Simulation summary

PBEsol run on MgIn₂SnAs₄ in I4̄2m, #121, point defect Ca(Mg), 1 in every 4 substituted finished: energy of substitution = -0.30 eV
PBEsol run on InGa₃PAs₃ in P3m1, #156, point defect Se(P), 1 in every 4 substituted (remark: doubtful) finished: energy of substitution = 0.09 eV